Task: estimate the Meep, on r²SCAN result for Ti$_{3}$WN$_{4}$ [Pm$\bar{3}$m, #221].
Answer: wire-grid polarisation extinction ratio for 365 nm light 9.7 dB and optical transmission through the wire-grid polarizer (WGP) at 365 nm 59 %

Task: estimate the Meep, on r²SCAN result for MgNi$_{3}$O$_{7}$ [P$\bar{1}$, #2].
Answer: wire-grid polarisation extinction ratio for 365 nm light 30.4 dB and optical transmission through the wire-grid polarizer (WGP) at 365 nm 65 %